With PBEsol on HSE06 geometries, we obtain for C on O's site next to Sc on Hf's site in HfO2 [Pca21] (charge 0, spin 1/2, on the O site with 3 Hf at a mean 2.10 Å, about C1 symmetry, nucleus: Hf with 7 O at 2.03 to 2.25 Å, 4.64 Å from the atom with the most spin) (remark: this charge is never the stable one; the electron may be partly the host's own; the isotropic part lacks core polarization) a Hf-177 isotropic HFCC of 11.4 MHz and a ¹⁷⁷Hf dipolar HFC A_dip (A∥ = A_iso + 2A_dip) of 0.61 MHz.